Task: estimate the r²SCAN result for L12 PdNi$_{3}$.
Answer: N(E) within ~0.2 eV of E$_{F}$ 1.261 states/eV per atom, spin polarisation near the Fermi level -79.35 %, arithmetic mean of the Voigt and Reuss shear moduli 88.98 GPa, Hill-averaged Young's modulus 233.2 GPa, c$_{11}$ 288.7 GPa and c$_{12}$ 163.1 GPa